Computed values

With LAK on r²SCAN geometries, we obtain for a Ga atom (bonded to 4 O; 3.37 Å from the defect) at an O vacancy holding two H (charge +2; as one H on metal and a hydroxyl; the missing O was bonded to 2 In, 1 Ga and 1 Zn; nearest metals Ga at 1.9 Å, In at 2.2 Å, In at 2.6 Å, Zn at 2.6 Å and Zn at 3.5 Å) in low-density a-InGaZnO4 model with ρ = 4.75 g·cm⁻³ (remark: such values missed their lab check; a learned potential made the glass) a quadrupole coupling C_Q of ⁷¹Ga of 14.2 MHz.